First-principles data

Calculations on Rb₂Cu₂TiS₄ (P4₂/mcm) ((001)-plane biaxial strain: +0.5%) with DFT (PBEsol) yield an effective mass of electrons of 0.83 m₀.

With rev-vdW-DF2, we obtain for PtIrGeSi (Pm) ((010)-plane biaxial strain: +0.75%) a V/N of 16 A^3/atom.

With HSE06 hybrid DFT, we obtain for MnAl6 (Cmcm) (-0.8% uniaxial strain along [010]) a calculated bandgap of 0.0 eV. When unstrained MnAl6 (Cmcm) is measured, the band gap is 0 eV (metallic, no gap).

With PET-MAD-S 1.6 (machine-learned potential), we obtain for ordered BaMg₀.₇₅Zn₀.₂₅ (P4/mmm) (remark: without LO-TO splitting) a highest phonon wavenumber at q = 0 (without LO–TO splitting) of 153 1/cm.